Calculated properties

- V5S6 in P-31c: r2SCAN meta-GGA average volume per atom 16.3 Å³ per atom
- L12 TaRh3 in Pm-3m: r2SCAN meta-GGA pressure derivative of the highest mode frequency 1.9 cm-1/GPa, Grüneisen parameter γi of the highest-wavenumber mode 2.36, minimum of −∂ln ωi/∂ln V over modes with ωi ≥ 50 cm-1 2.36, bulk modulus 286 GPa
- Ca1 O6 V2 in C2/m: r2SCAN meta-GGA mass-specific isochoric heat capacity at 298 K 0.687 J/g·K
- Al2 C3 Hf5 in R-3m: r2SCAN meta-GGA F_vib(50 K) 54 meV per atom, F_vib(100 K) 52 meV per atom, F_vib(200 K) 39 meV per atom, F_vib(298 K) 17 meV per atom, F_vib(600 K) -88 meV per atom, F_vib(1000 K) -283 meV per atom